Computed values

vdW-DF-C09 predicts that AuI (gold monoiodide) (P42/ncm) has a lowest q = 0 optical phonon frequency ν_opt (minus sign if imaginary) of 18.48 cm^-1.
LDA predicts that BiPbO2 (P63/mmc) (on the lattice of AuPbO2) has a DOS within ~0.2 eV of E_F of 0.824 states/eV per atom.